Calculated properties

Within DD-PBE0, a neutral arsenic vacancy (V_As) (8-fold site) in CsMg4As3 (cesium magnesium arsenide) in P4/mmm, No. 123 (supercell of 32 atoms) is found to have a computed electronic gap between occupied and empty levels of 0.000 eV. Within HSE06, a (100)-oriented film of Mn-Pt-Zn compound Mn2Pt5Zn (approx. thickness: 8 Å, orientation: {110} (parent cubic basis), substitution: V for outermost Mn) is found to have a computed Eg of 0.0 eV. A neutral strontium vacancy (V_Sr) in Sr2MoAlO6 (strontium molybdenum aluminum oxide) in Fm-3m, No. 225 (supercell of 40 atoms) was studied in PBEsol+DMFT, where its max. long-lived d moment (PM state) equals 0.339 μB and its largest equal-time local magnetic moment of any d shell equals 1.593 μB. A (11-20) slab of copper gallium telluride (CuGaTe2) in P3m1, No. 156 (thickness t = 6.4 Å) was studied in GGA-PBEsol, where its computed Eg equals 0.4 eV. In the lab, bulk CuGaTe2 (chalcopyrite, I-42d) shows a band gap of 1.23 eV.